Calculated properties

crystal; symmetry; method; m*_DOS (electrons) [mₑ]; effective conduction band density of states (300 K) [cm⁻³]; energy difference between the first and second conduction bands [eV]; effective hole mass [mₑ]; density-of-states mass m_d* for holes [mₑ]; effective valence band density of states (300 K) [cm⁻³]
CaH8HfNa2; I-4, tetragonal; r2SCAN; 1.0; 2.6e+19; 1.63; 3.5; 7.5; 5.1e+20